formula & system & theory & remark & activation barrier [eV] & reverse barrier (from the adsorbed products) [eV] & overall barrier (largest rise from any state to a later one, desorption included) [eV] \\
\hline
a-SiO2 (4.1 OH/nm²) & reaction O-H* + O-Al(OH)2* → (O)2Al(OH)* + H2O (condensation; following O-H* + AlMe3 → O-AlMe2* + CH4 and then O-AlMe2* + H2O → O-AlMe(OH)* + CH4 and then O-AlMe(OH)* + H2O → O-Al(OH)2* + CH4; the grafted Al is bonded to one O and one OH of the surface), 1.45 nm² supercell & HSE06-D3(BJ)//r2SCAN+rVV10 with a ωB97M-V cluster correction & not checked against measurements; one patch of a glass that a learned potential made & 0.70 & 0.67 & 1.53 \\